r2SCAN molecular dynamics run on chlorinated monoclinic HfO2(-111) (2.3 terminal Cl nm⁻², 6.9 bridging Cl nm⁻²), one impact of a neutral 50 eV Ar atom, incidence angle 0° from the normal, aiming point displaced 0.1 Å from the centre of the widest gap between the outermost atoms, closest approach of the incident line 0.14 Å to O 0.6 Å down and 1.89 Å to Hf 0.1 Å down from the top, substrate temperature 0 K (remark: one trajectory, not a mean) finished: distance of closest approach between the projectile and any Cl atom = 2.25 Å, distance of closest approach between the projectile and any Hf atom = 1.91 Å, distance of closest approach between the projectile and any O atom = 1.42 Å, highest single-atom oxygen recoil energy in the target = 21.55 eV, highest single-atom hafnium recoil energy in the target = 2.03 eV, highest single-atom chlorine recoil energy in the target = 1.04 eV